Within r²SCAN, Mg diffusion along the Σ9 (221)[1-10] symmetric tilt grain boundary in fcc Al (remark: this method missed its lab check) is found to have an E(substitutional Mg) − E(most stable Mg state there) of 0.00 eV, an excess energy of the Mg_Al–V_Al defect complex over the most favorable Mg state there of 0.08 eV and a relative energy of the Mg interstitial or interstitialcy, referenced to the most stable Mg state there of 0.78 eV. Within RPBE, Mg diffusion in bulk hcp Ru (remark: the same calculation in r2SCAN missed its lab check) is found to have an E(substitutional Mg) − E(most stable Mg state there) of 0.00 eV and an excess energy of the Mg_Ru–V_Ru defect complex over the most favorable Mg state there of 2.38 eV.